Calculated properties

| Formula | System | Method | Remark | Result |
|---|---|---|---|---|
| melt-quenched amorphous InGaZnO4 (quench rate 3 K/ps) | Zn atom (bonded to 5 O at 1.93 to 2.22 Å), defect-free, melt-quenched sample 3 | r2SCAN with semicore states | such values missed their lab check; a learned potential made the glass | nuclear quadrupole coupling constant C_Q of ⁶⁷Zn -26.8 MHz |
| amorphous oxide of In and Zn in the atomic ratio 1:3 | Zn atom (bonded to 4 O; to 5 O without the defect; 2.38 Å from the defect) at an O vacancy (charge 0; the missing O was bonded to 1 In and 3 Zn; nearest metals Zn at 1.7 Å, Zn at 1.9 Å, In at 2.2 Å, Zn at 2.4 Å and Zn at 3.1 Å) | HSE06 on r2SCAN geometries | such values missed their lab check; a learned potential made the glass; it may ionize in a larger cell; the sign means little, as η is near 1 | nuclear quadrupole coupling constant C_Q of ⁶⁷Zn -24.7 MHz |
| amorphous mixed oxide of indium, gallium and zinc in the atomic proportions 1:1:4 | Zn atom (bonded to 4 O; 3.92 Å from the defect) at an O vacancy (charge 0; the missing O was bonded to 1 In and 3 Zn; nearest metals Zn at 1.5 Å, Zn at 1.7 Å, Zn at 1.8 Å, In at 2.3 Å and Zn at 3.3 Å) | r2SCAN | such values missed their lab check; a learned potential made the glass | nuclear quadrupole coupling constant C_Q of ⁶⁷Zn 17.9 MHz; asymmetry η_Q of the quadrupole coupling tensor 0.69 |